Computed values

compound  case  theory  remark  0 K thermochemical limit for the reaction [eV]
the gas-phase ion-pair formation e⁻ + ZrCl(OMe)2 → Zr(OMe)2⁺ + Cl⁻ + e⁻  -  PBE0-D3(BJ)//ωB97X-D3(BJ)  not checked against measurements  7.63
gas-phase dissociative ionization e⁻ + 4-MeC6H4NH2 → C6H6N (SMILES Nc1cc[c]cc1) + CH3⁺ + 2 e⁻  parent molecule: 4-methylaniline  CCSD(T)//ωB97X-D3(BJ)  -  14.22
gas-phase ion-pair formation e⁻ + SnMe3F → SnMe2F⁺ + CH3⁻ + e⁻  -  r2SCAN-D4//ωB97X-D3(BJ)  not checked against measurements  9.94
the gas-phase dissociative electron attachment e⁻ + YCl2(OEt) → YCl(OEt)⁻ + Cl  -  r2SCAN-D4//ωB97X-D3(BJ)  not checked against measurements  4.40
Sn(OAc)⁺ + OAc⁻ channel in the electron-impact ion-pair dissociation of gas-phase Sn(OAc)2  -  PBE0-D3(BJ)//ωB97X-D3(BJ)  not checked against measurements  7.56
gas-phase ion-pair formation e⁻ + HfF4(SMe2) → HfF4⁻ + Me2S⁺ + e⁻  -  B2GP-PLYP-D3(BJ)//ωB97X-D3(BJ)  not checked against measurements  8.97
gas-phase ion-pair formation e⁻ + AlMe2(CF3) → AlMe(CF3)⁺ (rearranged) + CH3⁻ + e⁻  -  ωB97M-V//ωB97X-D3(BJ)  not checked against measurements  9.32
dissociative electron attachment to gas-phase Fe(CO)3 producing Fe(CO)2⁻ and CO  -  ωB97M-V//ωB97X-D3(BJ)  not checked against measurements; a ground state's spin is unsure; spin-contaminated  0.26
gas-phase dissociative electron attachment e⁻ + Ru(allyl)Br(CO)2 → Ru(allyl)Br(CO)⁻ + CO  -  PBE0-D3(BJ)//ωB97X-D3(BJ)  not checked against measurements  -0.44
neutral loss of OH on electron ionization of gaseous HOCO (products: CO⁺ + OH + 2 e⁻)  parent molecule: hydroxyformyl radical  CCSD(T)//ωB97X-D3(BJ)  not checked against measurements  14.95
HfCl⁻ formation by electron attachment to gas-phase HfCl2 with loss of a neutral chlorine atom  -  B2GP-PLYP-D3(BJ)//ωB97X-D3(BJ)  not checked against measurements; spin-contaminated  4.88
gas-phase ion-pair formation e⁻ + Ge(NHMe)(NEtMe) → Ge(NEtMe)⁻ + NHMe⁺ (rearranged) + e⁻  -  PBE0-D3(BJ)//ωB97X-D3(BJ)  not checked against measurements; a ground state's spin is unsure  8.87
gas-phase dissociative electron attachment e⁻ + Te(NMe2)(OH) → Te(OH) + NMe2⁻  -  r2SCAN-D4//ωB97X-D3(BJ)  not checked against measurements  1.37
the gas-phase dissociative electron attachment e⁻ + GeCl2(NH2) → GeCl(NH2)⁻ + Cl  -  ωB97M-V//ωB97X-D3(BJ)  not checked against measurements  1.38
Cl⁺ fragment ion production via e⁻ + SiCl2(OH2) → SiCl(OH2) + Cl⁺ + 2e⁻ in the gas phase  -  B2GP-PLYP-D3(BJ)//ωB97X-D3(BJ)  not checked against measurements  17.29
gas-phase dissociative ionization e⁻ + GaCl2(dmae) → GaCl2 + dmae⁺ (rearranged) + 2 e⁻  dmae: 2-dimethylaminoethoxo  PBE0-D3(BJ)//ωB97X-D3(BJ)  not checked against measurements  9.55
the gas-phase dissociative ionization e⁻ + AlH(SMe) → Al(SMe)⁺ + H + 2 e⁻  -  CCSD(T)//ωB97X-D3(BJ)  not checked against measurements  10.08
gas-phase dissociative ionization e⁻ + BH(OiPr) → BH⁺ + OiPr + 2 e⁻  -  CCSD(T)//ωB97X-D3(BJ)  not checked against measurements  14.86
gas-phase dissociative ionization e⁻ + SbH2(OMe) → SbH(OMe) + H⁺ + 2 e⁻  -  CCSD(T)//ωB97X-D3(BJ)  not checked against measurements  16.35
gas-phase dissociative ionization e⁻ + Hf(MeCp)(NMe2)3 → Hf(NMe2)3⁺ + MeCp + 2 e⁻  -  PBE0-D3(BJ)//ωB97X-D3(BJ)  not checked against measurements  9.40
reaction FSO3H(g) + e⁻ → H⁺(g) + OSFO2⁻(g) + e⁻  parent molecule: fluorosulfonic acid  ωB97M-V//ωB97X-D3(BJ)  not checked against measurements  12.93
gas-phase DEA reaction TaCl3Br + e⁻ → TaCl3 + Br⁻  -  r2SCAN-D4//ωB97X-D3(BJ)  not checked against measurements; a ground state's spin is unsure  0.47
electron-impact ion-pair formation from gas-phase ZrH2 giving ZrH⁺ and H⁻  -  PBE0-D3(BJ)//ωB97X-D3(BJ)  not checked against measurements  8.94
Br⁺ fragment ion production via e⁻ + InH2Br → InH2 + Br⁺ + 2e⁻ in the gas phase  -  B2GP-PLYP-D3(BJ)//ωB97X-D3(BJ)  not checked against measurements  15.36